Computed values

Au4InGa2, (10-11) film, about 11 Å thick (on the ordered crystal's own axes), with Al for the outermost Ga / PBEsol / mean nearest-neighbour distance 2.578 Å / thickness excluding van der Waals radii 8.567 Å / distance from a substituent to the closest unsubstituted atom of the slab 2.432 Å
trigonal NiCo2PdGe2 (11-20) (#156), 8.0 Å thick film / HISS / magnetic moment 0.60 μ_B/atom
cubic MnMoNbTa (#216) / SevenNet-0 (machine-learned potential) (remark: without LO-TO splitting) / highest optical phonon frequency at Γ 154 1/cm
rhombohedral MgK2C2O6 (#166), C-site B (B_C), site fraction 1/8 / vdW-DF-C09 (remark: doubtful: it includes the strain energy of another functional's geometry) / substitution energy E_sub -1.10 eV
tetragonal CdRb2F2Cl2 (100) (#139), 6.9 Å thick film / HSE06 / surface energy 0.26 J/m^2
Sn3PtS4Se4 (P1), neutral S vacancy (site 2 of 4), 24-atom cell, from the pure elements / PET-OMAD-S+D3(BJ) (machine-learned potential) / formation enthalpy 2.17 eV
trigonal CoTiSi (#157), Ti-site Y (Y_Ti), site fraction 1/9 / HISS / density of states N(E) averaged over approximately E_F ± 0.4 eV 0.299 states/eV per atom
rhombohedral ordered GaP0.4Sb0.6 (#160) / PBEsol / elastic stiffness coefficient c44 32.09 GPa / Poisson's ratio (Voigt–Reuss–Hill average) 0.249 / empirical Vickers hardness estimate 5.505 GPa / longitudinal wave speed c_L in a polycrystal 4.609 km/s / transverse sound velocity v_t of the polycrystalline aggregate 2.663 km/s / Debye temperature Θ_D from the average sound velocity 300.8 K
rhombohedral ordered Cd0.8Hg0.2Se (11-20) (#160), 4.3 Å thick film / HSEsol / computed band gap 2.49 eV
MoPd5 (P-62m), (10-10) surface, 12.4 Å film / PBEsol / surface energy 2.04 J/m^2
triclinic lithium cadmium borate (LiCdBO3) (#2), (110) slab, 8.8 Å thick film / r2SCAN+D3(BJ) / VBM depth below vacuum 5.48 eV
tetragonal Cu4Ni4Rh (001) (#139), 5.3 Å thick film / PET-OMat-S (machine-learned potential) / surface energy 2.05 J/m^2